DFT results

When the reaction MoCp2Cl2* → MoCpCl2* + (Cp)* on Mo(110) precovered with 6.8 Cl per nm² (1.75 nm² cell) is calculated with r2SCAN+rVV10//rev-vdW-DF2 (remark: the same calculation in rev-vdW-DF2 missed its lab check on clean surfaces' barriers; an adsorbed state may be short-lived; the path may rise further; only an estimate, as no saddle converged), the activation barrier from the adsorbed reactant is 1.35 eV.
When the reaction CH3CH(CH3)OH* → CH3CH(CH3)O* + H* on Ru(0001) precovered with 1.9 (MeCp) per nm² (1.59 nm² cell) is calculated with r2SCAN+rVV10//rev-vdW-DF2 (remark: the same calculation in rev-vdW-DF2 missed its lab check on clean surfaces' barriers), the activation barrier from the adsorbed reactant is 0.63 eV.
We ran r2SCAN+rVV10//rev-vdW-DF2 on CH3OH* → CH2OH* + H* on Rh(111) precovered with 3.0 PF3/nm² (1.01 nm² cell) (remark: the same calculation in rev-vdW-DF2 missed its lab check on clean surfaces' barriers; the slab's lower magnetic state isn't used) and found that its activation barrier from the adsorbed reactant is 0.64 eV, its reverse activation barrier from the separately adsorbed products is 0.84 eV and its energy of the transition state less that on the clean surface, both relative to the gas is -0.13 eV.
When Zn(C2H5)Cl(a) → ZnCl(a) + C2H5(a) on the iridium (111) surface is calculated with r2SCAN+rVV10//rev-vdW-DF2 (remark: the same calculation in rev-vdW-DF2 missed its lab check; a bond is so stretched that an adsorbate may be little more than its pieces), the activation barrier from the adsorbed reactant is 0.16 eV.